Calculated properties

Crystal  System  Method  Remark  Specific resistance of one spin channel alone (spin up) [fΩ m²]  Specific resistance of one spin channel alone (spin down) [fΩ m²]
Mn at the Σ17 (410)[001] symmetric tilt grain boundary in fcc Cu  substitutional solute on the Cu site, 1.26 atoms nm⁻²  LDA + Landauer transport  the same calculation in r2SCAN missed its lab check on pure metals' clean boundaries; the functionals differ widely on the added resistance; what a magnetic solute adds depends strongly on the functional; may not be converged  0.263  0.393
Co at the (11-21)[1-100] symmetric tilt grain boundary in hcp Ru  substituting for Ru, 4.77 solute atoms per nm²  PBEsol + Landauer transport  the same calculation in r2SCAN missed its lab check on pure metals' clean boundaries; what a magnetic solute adds depends strongly on the functional; the functionals differ on the solute's moment; may not be converged  0.873  0.846
Σ5 (310)[001] symmetric tilt GB in CsCl-type NiAl with Co on Ni sites  with 1.29 solute atoms per square nanometre  r2SCAN + Landauer transport  this method missed its lab check on pure metals' clean boundaries; the solute hardly binds there; the solute's site lies off the boundary plane; what a magnetic solute adds depends strongly on the functional; the functionals differ on the solute's moment; may not be converged  1.19  1.54
Ni segregated to the Σ11 (113)[1$\bar{1}$0] symmetric tilt GB in face-centred cubic Rh  substitutional solute on the Rh site, 2.78 atoms nm⁻²  LDA + Landauer transport  the same calculation in r2SCAN missed its lab check on pure metals' clean boundaries; what a magnetic solute adds depends strongly on the functional; the functionals differ on the solute's moment; may not be converged; its magnetic state is unsure  0.472  0.472
manganese substituted for nickel at the (110) twin boundary in MnP-structured NiSi  with 2.94 solute atoms per square nanometre  LDA + Landauer transport  the same calculation in r2SCAN missed its lab check on pure metals' clean boundaries; the functionals differ widely on the added resistance; what a magnetic solute adds depends strongly on the functional; the functionals differ on the solute's moment; may not be converged  3.36  3.60
Mn substituting for Co at the Σ11 (113)[1$\bar{1}$0] symmetric tilt grain boundary in fluorite CoSi$_{2}$  with 2.13 solute atoms per square nanometre  LDA + Landauer transport  the same calculation in r2SCAN missed its lab check on pure metals' clean boundaries; the functionals differ widely on the added resistance; what a magnetic solute adds depends strongly on the functional; the functionals differ on the solute's moment; may not be converged  4.18  3.61
the bcc Mo(110) / D022 Al3V(112) junction  listed from the bottom up, matched at 11:3 surface cells, strained by up to 0.7%, each crystal's close-packed rows turned from the last one's by 18°  LDA + Landauer transport  the same calculation in r2SCAN missed its lab check on sharp joins of pure metals; an idealized interface; sensitive to the cell, as the crystal has few channels; its magnetic state is unsure  17.9  17.8
Si-site Co in the (112)[1$\bar{1}$0] symmetric tilt GB of MoSi$_{2}$ (C11b)  with 1.22 solute atoms per square nanometre  r2SCAN + Landauer transport  this method missed its lab check on pure metals' clean boundaries; what a magnetic solute adds depends strongly on the functional; the functionals differ on the solute's moment; may not be converged; sensitive to the cell, as the crystal has few channels  46.7  98.6